First-principles data

At the RPBE//rev-vdW-DF2 level, the reaction CNC(CH3)NCO* → CH3C(N)NC* + CO* on Ir(111) shows an activation barrier from the adsorbed reactant of 0.61 eV. At the r2SCAN meta-GGA level, an In atom (neighbours O at 2.11, 2.14, 2.16, 2.20, 2.22 and 2.40 Å; nearest metal In at 3.16 Å; 2.77 Å from the defect) at interstitial H (charge 0; as H on metal; nearest metals Zn at 1.7 Å, In at 2.7 Å, In at 2.7 Å, In at 2.8 Å and In at 3.0 Å) in In-Ga-Zn oxide (amorphous, 4:1:1 metal atomic ratio) (remark: a learned potential made the glass; this method's Ga and In couplings were 30 to 70% too small in two measured radicals; the isotropic part lacks core polarization; this form is never the stable one in HSE06) shows an isotropic ¹¹⁵In hyperfine coupling of -53.7 MHz, a principal ¹¹⁵In hyperfine value (smallest in size) of -53.1 MHz, a principal ¹¹⁵In hyperfine value (middle in size) of -53.6 MHz and a principal ¹¹⁵In hyperfine value (largest in size) of -54.3 MHz. According to harmonic transition-state theory on r2SCAN+rVV10//rev-vdW-DF2, the reaction Ru(dmbd)(CO)3* → Ru(CO)3* + dmbd* on Ru(0001) (dmbd: 2,3-dimethylbutadiene) (remark: the same calculation in rev-vdW-DF2 missed its lab check on barriers; a ligand is bound by another atom than usual; the path may rise further; only an estimate, as no saddle converged) has a log10 of the forward rate constant in s⁻¹ (200 °C) of -0.3, a log10 of the forward rate constant in s⁻¹ (300 °C) of 2.1 and a log10 of the forward rate constant in s⁻¹ (400 °C) of 3.9. At the ωB97M-V//ωB97X-D3(BJ) level, gaseous Ge(NMe2)⁻ (triplet, anion of: (dimethylamido)germanium) (remark: the singlet is spin-contaminated, so the true gap may differ much; a ground state's spin is unsure) shows an electronic energy of the singlet relative to the triplet of 0.12 eV. According to HSE06 on r2SCAN geometries, a Ga atom (bonded to 4 O; 2.97 Å from the defect) at interstitial H (charge +1; as a hydroxyl; nearest metals Ga at 2.4 Å, Zn at 2.5 Å, Zn at 2.7 Å, Zn at 2.8 Å and Ga at 3.0 Å) in amorphous form of InGaZnO4 (remark: such values missed their lab check; a learned potential made the glass) has a quadrupole coupling C_Q of ⁷¹Ga of 14.4 MHz. According to B3LYP-D4/C-PCM, the aqueous cleavage of the Si-Si bond of SiH(SiH3)(OH)-SiH3 (a cluster model of silicon) by water (helped by H3PO4) (3 further explicit waters, etchant at 1 mol/L, associative path) (remark: this method missed its lab check) has a Gibbs energy rise at 25 °C (between the two points that set ωB97M-V's barrier) of 122.3 kJ/mol. At the transition-state theory on r2SCAN+rVV10 level, the reaction AsH3(g) → AsH2* + H* (dissociative adsorption; AsH2 goes to the Si atom and H to the Ge atom) at two bonded surface atoms (bare Si and bare Ge) on H-covered Si(110) surface, apart from the reacting sites (in-plane supercell area 1.25 nm²) (remark: this method missed its lab check on barriers) shows a log10 of the rate of crossing the barrier in s⁻¹ (from the gas at 1 Torr, per free site, 400 °C) of 4.0, a log10 of the rate of crossing the barrier in s⁻¹ (from the gas at 1 Torr, per free site, 600 °C) of 3.7, a log10 of the rate of crossing the barrier in s⁻¹ (from the gas at 1 Torr, per free site, 800 °C) of 3.5, a log10 of the rate of crossing the barrier in s⁻¹ (from the gas at 1 Torr, per free site, 1000 °C) of 3.4, a log10 of the rate constant of crossing the barrier in s⁻¹ (from the adsorbed state, 400 °C) of 9.1 and a log10 of the rate constant of crossing the barrier in s⁻¹ (from the adsorbed state, 600 °C) of 9.9. At the optB88-vdW on rev-vdW-DF2 geometries level, an ordered monolayer of the carboxylic acid C12H24O2 (R-COOH → RCOO* + ½ H2, R = undecyl) on unmodified copper (111) (4.55 × 10¹⁴ molecules/cm², 1 per cell) (remark: this kind of calculation missed its lab check; such changes were mostly too negative; noisy by about 0.05 eV) shows a change in work function on coating of -1.01 eV. At the PBEsol + Kubo-Greenwood level, randomly placed interstitial O atoms in NiAl (space group Pm-3m) (11.8 per 100 lattice sites, atoms at rest, averaged over directions) (remark: not checked against measurements) shows a residual resistivity of 122 μΩ cm and a residual resistivity per defect concentration of 10 μΩ cm per % of sites. At the DFT (PBEsol) level, AlN (space group P63mc) (wurtzite structure, in tension along [10-11], other stresses relaxed) shows a true tensile stress (at 15% tensile strain) of 37.4 GPa, a true tensile stress (at 17.5% tensile strain) of 41.0 GPa, a true tensile stress (at 20% tensile strain) of 43.1 GPa, a true tensile stress (at 21.2% tensile strain) of 43.6 GPa, a true tensile stress (at 21.9% tensile strain) of 43.1 GPa and a true tensile stress (at 22.5% tensile strain) of 42.8 GPa. According to ωB97M-V//r2SCAN+rVV10 with a CCSD(T) cluster correction, the reaction Cl* + H* → HCl(g) (recombinative desorption; both atoms leave one Si atom) with both atoms from the first of two neighbouring top atoms that aren't dimerised (SiH-Cl and SiH-H) on otherwise H-saturated Si(001)(2×1) (in-plane supercell area 2.36 nm²) (remark: r2SCAN+rVV10 missed its lab check on barriers) has an activation barrier of 2.96 eV and a reverse barrier (from the adsorbed products) of 0.58 eV. According to PBE0-D3(BJ)//ωB97X-D3(BJ), the reaction Ru(CO)(NH3)(g) → Ru(NH3)(g) + CO(g) (remark: not checked against measurements; a ground state's spin is unsure) has a bond dissociation energy at 0 K of 2.93 eV. According to DFT (PBEsol), indium-doped wurtzite AlN (16.7% of cation sites) ((0001) film, 0% epitaxial strain, one Al40In8N48 SQS supercell) (remark: the same calculation in r2SCAN+rVV10 missed its lab check) has an optical permittivity perpendicular to c of 4.98 and an optical permittivity along c of 5.23. According to r2SCAN meta-GGA, scandium-doped wurtzite AlN (50% of cation sites) (fully relaxed, single Al24Sc24N48 SQS, single domain) has an elastic constant C11 of 285 GPa, an elastic constant C12 of 159 GPa, an elastic constant C13 of 138 GPa, an elastic constant C33 of 130 GPa and an elastic constant C44 of 113 GPa. According to ωB97X-D3(BJ), gaseous SiI(NMe2)2 (name: bis(dimethylamido)iodosilicon) has a zero-point energy of 4.571 eV. According to PBE0-D3(BJ)//ωB97X-D3(BJ), the gas-phase dissociative ionization e⁻ + Zn(NEtMe)2 → Zn(NEtMe) + NEtMe⁺ (rearranged) + 2 e⁻ (remark: not checked against measurements) has a thermochemical threshold energy at 0 K of 8.18 eV. At the optB88-vdW on rev-vdW-DF2 geometries level, an ordered monolayer of the silanetriol C8H20O3Si (O-H* + R-Si(OH)3 → O-Si(OH)2R* + H2O, R = octyl) on (101) face of α-cristobalite (SiO2) bearing 4.9 single silanol groups per square nanometre (remark: not checked against measurements; the silanes aren't cross-linked; a small difference, which magnifies errors) shows a reaction energy per added molecule (on going from 2.45 to 4.90 per nm², negative if favourable) of -1.5 eV. According to r2SCAN on r2SCAN+rVV10 geometries, a surface O atom (bonded to 3 Zn, and to In of the adsorbate; 0.1 Å below the adsorbate-free surface's top heavy atom) beside the adsorbed product of the step O-H* + InMe3 → O-InMe2* + CH4 on hydroxylated (0001) slab of wurtzite ZnO (bridging OH: 5.6 nm⁻²) (0.92 nm⁻² coverage) (remark: the slab has an unscreened polarization field; the product may have lower forms) has a Bader charge of O (ground state) of -1.27 e and a Bader charge of O (with the core hole, counting its charge) of -0.82 e. According to LAK on r2SCAN geometries, an O atom (bonded to 2 In, 1 Ga and 1 Zn; 3.06 Å from the defect) at an O vacancy (charge +2; the missing O was bonded to 1 In, 1 Ga and 2 Zn; nearest metals Zn at 2.1 Å, Zn at 2.2 Å, In at 2.4 Å, Ga at 2.5 Å and In at 3.0 Å) in amorphous In-Ga-Zn oxide (In:Ga:Zn = 2:1:3) (remark: such values missed their lab check; a learned potential made the glass) has a quadrupole coupling C_Q of ¹⁷O of 3.05 MHz. At the r2SCAN with spin–orbit coupling level, Nb5OPt3 (space group No. 193) (DFT-r2SCAN optimised crystal structure) shows a product ρλ of resistivity and mean free path (constant mean free path, along a) of 33.2 ×10⁻¹⁶ Ω m², a product ρλ of resistivity and mean free path (constant mean free path, along c) of 13.0 ×10⁻¹⁶ Ω m² and a product ρλ of resistivity and mean free path (constant mean free path, from the conductivity's mean over directions) of 21.9 ×10⁻¹⁶ Ω m². According to HSE06 on r2SCAN geometries, an O atom (bonded to 3 In and 1 Zn at 1.98 to 2.30 Å) in amorphous In-Ga-Zn oxide (In:Ga:Zn = 1:1:2) (defect-free, quenched sample 4) (remark: such values missed their lab check; a learned potential made the glass) has a quadrupole coupling C_Q of ¹⁷O of 3.57 MHz. According to scalar-relativistic r2SCAN, an isolated pair of neutral Ar and Kr atoms (lowest electronic state found, the interaction energy over the bare nuclei's repulsion) (remark: this method missed its lab check on noble gases' repulsion below 80 eV) has a screening function (0.5 Å apart) of 0.0668, a screening function (0.6 Å apart) of 0.0456, a screening function (0.7 Å apart) of 0.0333, a screening function (0.8 Å apart) of 0.0252, a screening function (0.9 Å apart) of 0.0193 and a screening function (1 Å apart) of 0.0146. According to RPBE//rev-vdW-DF2, the elementary step AlH(CH3)2F* + * → AlH(CH3)2* + F* on RuAl(100) with Al termination has an activation barrier from the adsorbed reactant of 0.41 eV. At the scalar-relativistic LDA level, the isolated neutral Ga–Kr diatomic system (zero of energy at infinitely separated atoms, lowest electronic state obtained) (remark: not checked against measurements) shows an interaction energy (1.2 Å apart) of 56.09 eV, an interaction energy (1.3 Å apart) of 37.88 eV, an interaction energy (1.4 Å apart) of 25.69 eV, an interaction energy (1.5 Å apart) of 17.48 eV, an interaction energy (1.6 Å apart) of 11.94 eV and an interaction energy (1.8 Å apart) of 5.619 eV. At the r2SCAN+rVV10//rev-vdW-DF2 level, the reaction SiF3I* → SiF3* + I* on Si-terminated Mo3Si(110) (remark: not checked against measurements) shows a reaction energy (each species adsorbed separately) of -1.02 eV. According to RPBE on rescaled rev-vdW-DF2 geometries, substitutional Br at the Si site 4.2 Å below the Si-terminated (011) surface of MnP-type RhSi (axes chosen so that b < a < c) (remark: the same calculation in rev-vdW-DF2 missed its lab check on pure metals; a whole plane shifted sideways, so it may depend on the slab's size) has a substitution energy (Br taken from gaseous HBr minus ½ H2, Si returned to solid Si) of 3.80 eV. According to harmonic transition-state theory on r2SCAN+rVV10//rev-vdW-DF2, the reaction CH3CH2CH3* → CH3CH2CH2* + H* on Al/Ir-terminated IrAl(110) (remark: the same calculation in rev-vdW-DF2 missed its lab check on barriers) has a log10 of the forward rate constant in s⁻¹ (200 °C) of 6.5, a log10 of the forward rate constant in s⁻¹ (300 °C) of 7.5, a log10 of the forward rate constant in s⁻¹ (400 °C) of 8.2, a log10 of the backward rate constant in s⁻¹ (300 °C, per site at unit coverages) of 6.1 and a log10 of the reaction probability per collision from the gas (300 °C) of -4.1. At the PBE0-D3(BJ) level, the gas-phase reaction PEt → P + Et shows a bond dissociation enthalpy at 298 K of 262.7 kJ/mol and a reaction entropy at 298 K and 1 bar of 132 J/(mol K). According to RPBE, a single Ir adatom on bare CoSi2(111), ending in a Si-Co-Si trilayer (remark: the same calculation in r2SCAN+rVV10 missed its lab check on barriers) has a hopping diffusion barrier in the easiest direction of 2.088 eV. At the r2SCAN+rVV10 level, a 5-layer stack of WS2 in AbA BcB CaC BcB CaC stacking (sites lettered from the bottom, anions in capitals) (remark: not checked against measurements) shows an interlayer binding energy (per interface) of 22.31 meV/Å². According to r2SCAN on PBEsol geometries, Ti randomly substituted for Al in trititanium aluminide (space group No. 194) (Al-site fraction 25%, overall site fraction 6.2/100) has a rough share of the projected density of states at the Fermi level (on Ti) of 99 % and a rough share of the projected density of states at the Fermi level (on Al) of 1 %. According to PBEsol on r2SCAN geometries, Al on Hf's site (3.4 Å into the monoclinic HfO2(010) from the electrode's outer plane; nearest its centre are Al at 0.0 Å, O at 1.8 Å and O at 1.8 Å) in a stack of monoclinic HfO2(010) between TiN(001) electrodes with 7.5 more O per nm² (remark: atoms' shifts narrowly missed their lab check; one small model of the interface) has an initial-state O 1s binding-energy shift caused by the defect (mean over 2 atoms 1.8 Å from the defect's centre) of -0.22 eV, an initial-state O 1s binding-energy shift caused by the defect (one atom 1.9 Å from the defect's centre, the 3rd highest in value of 3 sorts there) of -0.11 eV, an initial-state O 1s binding-energy shift caused by the defect (one atom 1.9 Å from the defect's centre, the 2nd highest in value of 3 sorts there) of 0.00 eV, an initial-state O 1s binding-energy shift caused by the defect (one atom 1.9 Å from the defect's centre, the highest in value of 3 sorts there) of 0.37 eV, an initial-state O 1s binding-energy shift caused by the defect (one atom 3.0 Å from the defect's centre, the lower in value of 2 sorts there) of -0.04 eV and an initial-state O 1s binding-energy shift caused by the defect (one atom 3.0 Å from the defect's centre, the higher in value of 2 sorts there) of 0.23 eV.